Calculated properties

crystal, space group, case, functional, remark, result
Ac1 Na1 Te2, P6₃/mmc, -, r2SCAN, without LO-TO splitting, highest phonon wavenumber at q = 0 (without LO–TO splitting) 150 1/cm
S1 Sb2 Se1 Te1, P2₁/m, +2% biaxial strain in the (010) plane, evGW@r²SCAN, -, computed E_gap 0.59 eV
Br1 Cd1 H1 O1, P6₃mc, +3% biaxial strain in the (0001) plane, r2SCAN, without LO-TO splitting, highest phonon wavenumber at q = 0 (without LO–TO splitting) 3711 1/cm
Ga4PAs2Sb, I-4, -, r2SCAN, -, average electron effective mass 0.07 m₀
Cd2 O1 Rb2 Se2, C2/m, -, SevenNet-l3i5 (machine-learned potential), -, formation energy from the elements -1.00 eV per atom
HfW2O8, P-3m1, -1.6% biaxial strain in the (0001) plane, mBEEF, -, computed direct band gap 4.115 eV
Au3 F2 Se1, Immm, -, r2SCAN, without LO-TO splitting, highest phonon wavenumber at q = 0 (without LO–TO splitting) 271 1/cm
SrNiSnN, P4/nmm, -, r2SCAN, doubtful, electronic density of states near the Fermi level (within about 0.2 eV) 0.252 states/eV per atom
Rb3Ag3Sb2, R-3m, -, PBEsol, -, bulk modulus B 20 GPa
AlB4N5, I-4m2, -1% uniaxial strain along [110], r2SCAN, -, mean atomic volume 6.7 Å³/atom
Cl1 La1 O2 Pb1, P2₁/m, -, HSE06, -, lattice constant a 6.996 Å; unit-cell parameter b 4.101 Å; lattice parameter c 8.359 Å; density 6.003 g/cm3; mean nearest-neighbour (NN) spacing 2.466 Å; conventional unit cell angle β 107.4 degrees
PtAu4, I4/m, -1.5% biaxial strain in the (100) plane, HSE06, -, mean atomic volume 16.9 Å³/atom
Ga1 Ta1, Cmcm, -, PBEsol, -, ρ(300 K) 19.9 micro-ohm cm
Ge2 Sn1 Zr3, P3m1, -, mBEEF, doubtful: it includes the strain energy of another functional's geometry, formation energy from the elements 0.05 eV per atom
Ta1 W7, P4/mmm, -, GFN1-xTB (tight binding), -, minimum optical phonon frequency ω_min at the Γ point (imaginary modes negative) 110.1 1/cm
As1 S2 Y3, P-3m1, -, r²SCAN+D3(BJ), -, mean atomic volume 22.0 Å³/atom